Computed values

r²SCAN gives a neutral Pd-on-Zr antisite (Pd_Zr) in LaZrPd6 (space group No. 123) (32-site supercell) a mean radial displacement of the defect's first coordination shell (positive outward) of 0.001 angstrom and a maximum host-atom displacement of 0.080 angstrom.